Simulation summary

| Formula | Space group | Method | Volume [Å³ per atom] |
|---|---|---|---|
| GdCuAl3 | I4mm | r2SCAN | 18.3 |
| orthorhombic Be2PCl | Pna21, orthorhombic | r2SCAN+rVV10 | 16.0 |
| hexagonal PbLuAgF6 | P-6, hexagonal | HSE06 | 13.8 |
| rhombohedral GdLuSeS | R3m, rhombohedral | r2SCAN | 22.0 |
| trigonal HgAsO3 | P-31m, trigonal | PBE | 16.4 |
| monoclinic Lu2Mn13O16 | C2/m, monoclinic | r2SCAN+U | 11.6 |
| trigonal Cs4BeSeF4 | P3m1, trigonal | r2SCAN | 27.0 |
| tetragonal Hf3Ta2Ir3 | P4mm, tetragonal | r2SCAN | 17.6 |